| crystal | space group | system | functional | remark | result |
|---|---|---|---|---|---|
| amorphous Ga-Zn-O with Ga:Zn = 1:2 | - | Ga atom (neighbours O at 1.80, 1.82 and 1.87 Å; H at 1.69 Å; nearest metal Zn at 3.08 Å; 1.69 Å from the defect) at an O vacancy holding two H (charge +2; as one H on metal and a hydroxyl; the missing O was bonded to 2 Ga and 1 Zn; nearest metals Ga at 1.8 Å, Ga at 1.9 Å, Zn at 2.3 Å, Zn at 2.7 Å and Zn at 3.6 Å) | HSE06 on r²SCAN geometries | such values missed their lab check; a learned potential made the glass | ⁷¹Ga NMR quadrupolar coupling parameter C_Q 20.6 MHz; η (EFG) 0.63 |
| clean TiN(100) surface | - | S atom (bonded to H and C, and to Ti of the surface) of intact adsorbed BuSH, adsorbate coverage of 0.86 per nm² | r²SCAN ΔSCF on r²SCAN+rVV10 geometries | its lab check passed, but had no case like this | S 2p3/2 core-level binding energy (CLBE, Fermi-level reference, aligned to one measured peak) 164.39 eV |
| gas-phase reaction Ni(CO)3(NMe3) → Ni(CO)2(NMe3) + CO | - | - | ωB97M-V//PBE0-D3(BJ) | this method missed its lab check | bond dissociation enthalpy at 298 K 96.6 kJ/mol; Gibbs energy change on reaction at 298 K and 1 bar 46 kJ/mol; Gibbs energy change on reaction at 500 K and 1 bar 10 kJ/mol; Gibbs energy change on reaction at 700 K and 1 bar -25 kJ/mol |
| a regular Si-O bond near the interface of Si4O5N2 on Si(001) | - | 0.7 Å into the Si from interface 1, total charge 0, reaction: Si-O + HF → Si-F + H-O | r²SCAN + transition-state theory with a kT/h prefactor | one path at one site in one model; not checked against measurements | log10 of the forward rate constant (s⁻¹) from the ZPE-corrected barrier at 125 °C 8.9; log10 of the forward rate constant (s⁻¹) from the ZPE-corrected barrier at 400 °C 10.8; log10 k_r (s⁻¹, ZPE-corrected, T = 125 °C) -3.7; log10 k_r (s⁻¹, ZPE-corrected, T = 400 °C) 3.3 |
| WCl5 on chlorinated rutile TiO2(110) (2.6 terminal Cl and 2.6 bridging Cl per nm²) | - | molecularly adsorbed at 0.87 per nm² | rev-vdW-DF2//r²SCAN+rVV10 | not checked against measurements; the gap nearly closes, so it's sensitive to the cell and method; depends on the slab's thickness | adsorbate binding energy E_b (more negative = stronger binding) -1.01 eV |
| zinc blende BP | - | interstitial Ru atom | HSE06 hybrid DFT | a lower state may be missing; less sure for a partly filled d or f shell; this method missed its lab check | ε(0/+1) − E_v 0.66 eV; E_c − ε(0/+1) 1.30 eV; ε(-1/0) − E_v 1.68 eV; E_c − ε(-1/0) 0.28 eV |
| Si dangling-bond defect of the N_2O≡Si type near the interface of Si2N2O on Si(001) | - | 3.5 Å into the amorphous Si2N2O from interface 1, total charge 0, reaction: Si-H + HF → Si-F + H2 | r2SCAN meta-GGA | one path at one site in one model; not checked against measurements | ΔE_IS relative to a lone neutral passivated DB and HF gas -0.10 eV; E(TS) w.r.t. isolated passivated site (q = 0) + gas-phase HF 1.33 eV; ΔE_rxn (separated reactants → separated products) -1.33 eV |
| Co | P63/mmc | substrate-free layer, 0.99 nm thick, parallel to the (0001) plane, 5 atomic layers thick, [11-20] transport direction, T = 300 K | RPBE on rescaled PBEsol geometries | not checked against measurements; a lower magnetic state may have been missed | Sharvin conductance per unit width 16.2 G₀/nm; Sharvin conductance per unit area 1.24 ×10¹⁵ S/m²; specific ballistic conductance (G/A) divided by its bulk value 1.16; electrical conductivity normalized to the bulk value for the same constant relaxation time 1.18; majority-spin fraction of the ballistic conductance 42 % |